Computed values

IrMoO₅ (space group P2₁/c) / r²SCAN+rVV10 / net moment: 0.0 μB/atom
TaCr₂AlC₂ (space group P6₃/mmc) / DFT-PBEsol (remark: the magnetic order is undecided) / largest atomic moment: 0.74 μB / magnetisation: 0.00 T / size of the spin polarisation at Fermi level: 0.00 % / lead of parallel spins over the best other order: -2 meV per magnetic atom
MgMoF₈ (space group P4/mcc) / r²SCAN+rVV10 / density: 3.98 g/cm³ / energy above competing phases: 183 meV/atom / cohesive energy: 4.36 eV/atom
In₂WO₃ (space group Cmcm) / DFT-r2SCAN / volume: 19 Å³/atom